First-principles data

* trigonal YScInN3(11-20) in P3m1, No. 156, d_slab = 5.0 Å: DFT (r2SCAN) IP 3.63 eV
* cubic BN(110) in F-43m, No. 216, d_slab = 6.4 Å: DFT-PBE IP 6.52 eV